First-principles data

Sc4NbN5 in I4/m, #87 | DFT-r2SCAN | atomic volume 11 A^3/atom